Simulation summary

Formula; Space group; Functional; Result
Co3TiO5; C2/m; r2SCAN+U; volume 10.6 Å³ per atom
LiNiN; P2_1/c, no. 14; r2SCAN+rVV10; "density 4.73 g/cm³; energy above competing phases 28 meV/atom; cohesive energy 4.06 eV/atom"